Simulation summary

wurtzite GaN (P6_3mc, No. 186), Ga-site Li (LiGa), charge -1, spin 1/2, about C3v symmetry, nucleus: Ga with 4 N at 1.95 to 1.96 Å, 2.97 Å from the atom with the most spin by HSE06 (remark: the isotropic part lacks core polarization) → isotropic hyperfine parameter a(⁶⁹Ga) -4.79 MHz, Ga-69 dipolar hyperfine constant A_dip (A∥ = A_iso + 2A_dip) 0.33 MHz